Formula  Symmetry  Functional  Result  lab value
monoclinic Ru(Se2O5)(SeO4)  Cc, No. 9  r2SCAN  largest magnetic moment from the spin density integrated over an atomic sphere 1.07 Bohr magnetons; splitting between spin-up and spin-down bands averaged over the top 1 eV of filled states 0.047 eV; average spin splitting in the lowest 1 eV of unoccupied states 0.035 eV; ΔE (lowest non-altermagnetic order minus lowest altermagnetic order) 0.5 meV per magnetic atom  -
tetragonal VFePd4  P4/mmm, No. 123  r2SCAN  largest magnetic moment from the spin density integrated over an atomic sphere 3.35 Bohr magnetons  -
rhombohedral Nb2WSe4S2  R3m, No. 160  r²SCAN+rVV10  largest magnetic moment from the spin density integrated over an atomic sphere 0.49 Bohr magnetons  -
triclinic RhV4S8  P-1, No. 2  r2SCAN  largest magnetic moment from the spin density integrated over an atomic sphere 1.41 Bohr magnetons  -
monoclinic Ba4GdTc3O12  C2/m, No. 12  r2SCAN  largest magnetic moment from the spin density integrated over an atomic sphere 6.82 Bohr magnetons  -
FeSb2O4  P42/mbc  r²SCAN+U  largest magnetic moment from the spin density integrated over an atomic sphere 3.47 Bohr magnetons; ΔE (lowest non-altermagnetic order minus lowest altermagnetic order) -10 meV per magnetic atom  ordered moment = 3.8 μB (for Fe, 4.2 K)
monoclinic V2Mn4Zn3C3  C2/c, No. 15  r2SCAN  largest magnetic moment from the spin density integrated over an atomic sphere 2.61 Bohr magnetons; splitting between spin-up and spin-down bands averaged over the top 1 eV of filled states 0.055 eV; average spin splitting in the lowest 1 eV of unoccupied states 0.051 eV; maximal spin polarization P of the charge current 14 %; ΔE (lowest non-altermagnetic order minus lowest altermagnetic order) 12 meV per magnetic atom  -
hexagonal Zr6FeGa2  P-62m, No. 189  r2SCAN  largest magnetic moment from the spin density integrated over an atomic sphere 1.37 Bohr magnetons  -